Calculated properties

Cl substituting for Al at the metastable form of the Σ5 (310)[001] symmetric tilt grain boundary in θ-CuAl2, substituting for Al 0.7 Å from the boundary plane, one solute atom per 0.91 nm² by r²SCAN (remark: not checked against measurements; a lower structure may exist; the solute relaxes over 1 Å off that site) -> bulk-to-segregation-site energy difference for the solute, substitutional in bulk CuAl<sub>2</sub> as reference (negative = exothermic segregation) -0.71 eV
amorphous indium gallium zinc oxide with an atomic ratio of In:Ga:Zn = 5:1:6, O atom (bonded to 1 In and 3 Zn; to 1 In and 2 Zn without the defect; 3.29 Å from the defect) at interstitial H (charge -1; as H on metal; nearest metals In at 1.9 Å, In at 1.9 Å, In at 2.8 Å, Zn at 3.0 Å and Zn at 3.2 Å) by r²SCAN (remark: not checked against measurements; a learned potential made the glass; usually not the lowest form at this charge; without the cell's charged background, about 0.2 eV higher per unit of positive charge; with the core hole its sign may differ) -> initial-state O 1s core-level binding energy shift relative to the O average in the defect-free film -0.18 eV, O 1s binding energy shift in the initial-state approximation, relative to the same atom without the defect 0.07 eV
methylated amorphous SiO<sub>2</sub> with 2.8 Si-CH<sub>3</sub>/nm² and 1.4 OH/nm² (model of SiOCH), reaction O-H* + Si2Cl6 → O-Si(SiCl3)Cl2* + HCl, 1.45 nm² supercell, gas pressure 10 Pa by transition-state theory on ωB97M-V//r2SCAN+rVV10 (remark: r2SCAN+rVV10 missed its lab check on sticking probabilities; one patch of a glass that a learned potential made; the slab may have a lower form) -> log10 of the site-normalized net reaction rate in s⁻¹ at 150 °C, with competing channels neglected -5.7, log10 of the site-normalized net reaction rate in s⁻¹ at 250 °C, with competing channels neglected -5.0, log10 of the site-normalized net reaction rate in s⁻¹ at 350 °C, with competing channels neglected -4.5, log10 of the site-normalized net reaction rate in s⁻¹ at 450 °C, with competing channels neglected -4.1
bare (110)-oriented molybdenum surface, N atom (bonded to 3 Mo of the surface) of adsorbed atomic N, at a coverage of 0.89/nm² by RPBE ΔSCF on r2SCAN+rVV10 geometries (remark: not checked against measurements) -> shift in N 1s core ionisation energy (binding energy plus adsorbate-free surface work function) relative to nitrogen attached to 3 H in NH<sub>3</sub> gas -4.62 eV
free-standing (011) slab of polar orthorhombic (Pca21) ZrO<sub>2</sub> with 8 cation layers, polar c axis, 38 Å² surface cell with 2 H<sub>2</sub>O adsorbed per face and 1 H⁺ moved from the P+ face to the P− face by r2SCAN+rVV10 (remark: not checked against measurements; sensitive to the arrangement of H; the k-mesh can miss a band edge) -> electron affinity of the P+ face measured from the bulk E<sub>C</sub> 2.92 eV, electron affinity χ of the negatively poled surface, referenced to the bulk conduction band minimum 1.79 eV
the reaction CH3C(O)2CHC(CH3)O* → CH3C(O)2CHC(CH2)O* + H* on Ru(10-15) by RPBE//rev-vdW-DF2 (remark: not checked against measurements) -> Δ<sub>r</sub>E for separately adsorbed species -0.52 eV
an adlayer of C6H6 on Si-terminated tetragonal MoSi2(112), 1.24 nm² cell by RPBE//rev-vdW-DF2 (remark: not checked against measurements) -> adsorption energy per adsorbate averaged over the adlayer, 0.8 per square nanometre, negative if bound 0.23 eV, adsorption energy per adsorbate averaged over the adlayer, 1.6 per square nanometre, negative if bound 0.43 eV
m-HfO<sub>2</sub>, N–Ta defect pair (N<sub>O</sub>–Ta<sub>Hf</sub>), charge state 0, 4-fold coordinated O site, C1 symmetry by HSE06 at r2SCAN's lattice -> N–Ta bond length at the defect 1.970 Å
amorphous InGaZnO<sub>4</sub> generated with a cooling rate of 270 K/ps, In atom (bonded to 6 O at 2.12 to 2.32 Å), defect-free quenched configuration #2 by HSE06 on r2SCAN geometries (remark: such values missed their lab check, which had only other elements; a learned potential made the glass) -> ¹¹⁵In NMR quadrupolar coupling parameter C_Q -151 MHz
R3m-phase InGaZnO<sub>4</sub> doped on the In site at W/(W + In) = 11.1 at.% (1.4×10²¹ W atoms/cm³), Ga/Zn layer-ordered crystal, periodic neutral dopants on C<sub>s</sub> sites, pristine r2SCAN cell, no SOC by r²SCAN (remark: not checked against measurements; its carriers are neither clearly free nor bound) -> tungsten character of the conduction band edge 5.4 %, minority-minus-majority spin splitting of the conduction band minimum (CBM) 0.083 eV
Ta<sub>3</sub>N<sub>5</sub> (Cmcm), Ge on the Ta site, occupying 8f with 6 N neighbours averaging 2.09 Å, pure elements as chemical-potential references by r2SCAN with HSE06 band edges (remark: not checked against measurements) -> formation energy for E<sub>F</sub> in the middle of the band gap 5.11 eV, thermodynamically stable charge state at E<sub>F</sub> = E<sub>VBM</sub> + E<sub>g</sub>/2 -1 e
wurtzite GaN co-doped with Sr (4.17% of cation sites) and Zr (4.17% of cation sites), zero stress, one Ga<sub>44</sub>Sr<sub>2</sub>Zr<sub>2</sub>N<sub>48</sub> special quasirandom structure (SQS) by r2SCAN+rVV10 -> cell volume per cation 23.55 Å3, c-to-a ratio 1.616, average internal structural parameter u 0.3787
iPr-dad adsorbed on Co/Si-terminated CoSi2(110), iPr-dad: 1,4-diisopropyl-1,4-diazabutadiene by detailed balance with unit sticking on optB88-vdW//rev-vdW-DF2 (remark: the same calculation in rev-vdW-DF2 missed its lab check on binding energies) -> base-10 logarithm of the desorption rate constant in s⁻¹ at 200 °C -8.0, base-10 logarithm of the desorption rate constant in s⁻¹ at 300 °C -3.1, base-10 logarithm of the desorption rate constant in s⁻¹ at 400 °C 0.3
wurtzite GaN, B–vacancy defect pair (B<sub>Ga</sub>–v<sub>Ga</sub>), charge -3, C1 symmetry, local vibrational mode: the 6th highest of 6 found about its light atoms, in a phonon gap by r²SCAN (remark: its lab check passed, but had no case like this; the defect has a further local mode, which wasn't calculated; further local modes may be missing) -> change in harmonic wavenumber when the defect's boron-11 atom is replaced by boron-10 4.7 1/cm, change in harmonic vibrational frequency upon ¹⁵N labeling of one ¹⁴N located 1.73 Å from the B of the defect -6.4 1/cm
gas-phase ligand exchange Cu(P(CH3)3)(acac) + AlH3 → CuH(P(CH3)3) + AlH2(acac), acac: acetylacetonate by transition-state theory with Eckart tunneling on ωB97M-V//ωB97X-D3(BJ) (remark: not checked against measurements; in ωB97M-V at 300 °C it's limited by collisions, so only an upper bound; overstated, as the saddle lies below the reactants) -> common logarithm of the limiting high-pressure reaction probability per collision at 100 °C 0.0, common logarithm of the limiting high-pressure reaction probability per collision at 200 °C 0.0, common logarithm of the limiting high-pressure reaction probability per collision at 300 °C 0.0, common logarithm of the limiting high-pressure reaction probability per collision at 400 °C 0.0
H-covered Si(100)-p(2×1) with all dimers doubly occupied (one H per dimer Si), Ta atom (bonded to H and 5 Cl) of intact adsorbed TaCl5, at a coverage of 0.85/nm² by r2SCAN on r2SCAN+rVV10 geometries -> Q<sub>Bader</sub> of Ta (ground state) 2.48 e
ZrCuGa (P6<sub>3</sub>/mmc) by RPBE (remark: the lattice has imaginary phonons at 295 K in one or more functionals) -> a-axis length 4.2883 Å, c lattice constant 6.4793 Å
VSi2 (P6222), (11-22) surface, outer planes as cut: VSi2/VSi2/VSi/Si at depths of 0.0/0.3/0.6/0.7 Å by r2SCAN+rVV10//rev-vdW-DF2 (remark: not checked against measurements) -> specific surface energy 2.5 J/m^2
α-Si<sub>3</sub>N<sub>4</sub>, Cr interstitial by HSE (remark: a lower state may be missing; this method missed its lab check) -> highest thermodynamically stable charge state 2 e, lowest stable charge state q -3 e
amorphous Ga-Zn oxide (Ga:Zn = 1:2), Ga atom (with a share of the trapped electrons; neighbours O at 1.86, 1.89 and 1.97 Å; nearest metal Zn at 2.35 Å; 3.22 Å from the defect) at an O vacancy holding one H (charge -1; as H on metal; the missing O was bonded to 2 Ga and 1 Zn; nearest metals Zn at 1.6 Å, Ga at 1.8 Å, Zn at 3.0 Å, Ga at 3.2 Å and Zn at 3.3 Å) by r²SCAN (remark: such values missed their lab check; a learned potential made the glass; metals trap two of the electrons, and in HSE06 such forms are almost never as stable as charge +1) -> quadrupole interaction constant C_Q of the ⁷¹Ga nucleus 25.2 MHz, electric-field-gradient (EFG) asymmetry η 0.65
clean (101) facet of anatase-phase TiO<sub>2</sub>, ordered monolayer of the thiol C10H5F17S (R-SH → RS* + H*, R = 1H,1H,2H,2H-perfluorodecyl, H* on a surface anion), 2-molecule cell, 2.07 molecules/nm² by rev-vdW-DF2 (remark: this kind of calculation missed its lab check; such tilts were far too large; protons moved, so the layer isn't quite the equation's product) -> average chain tilt angle with respect to the surface normal 60.5 °
gas-phase dissociative ionization e⁻ + Si(O)MeCl → SiOCl⁺ + CH3 + 2 e⁻ by PBE0-D3(BJ)//ωB97X-D3(BJ) (remark: not checked against measurements) -> thermochemical onset at 0 K 13.00 eV
the reaction Si3H8* + I* → SiH3SiH2SiH2* + HI* on Si-terminated TaSi2(10-12) by RPBE//rev-vdW-DF2 (remark: not checked against measurements; the surface itself rearranges) -> Δ<sub>r</sub>E for separately adsorbed species 0.55 eV
HfF<sub>4</sub> + Al(C<sub>2</sub>H<sub>5</sub>)<sub>3</sub> → Hf(C<sub>2</sub>H<sub>5</sub>)F<sub>3</sub> + Al(C<sub>2</sub>H<sub>5</sub>)<sub>2</sub>F TS (ligand exchange, gas phase), step 2 of the 2-step singlet mechanism by ωB97X-D3(BJ) -> Al-F internuclear distance for the bond formed in going from reactants to products 1.72 Å, MBO(Al–F) for the bond formed during the reaction 0.77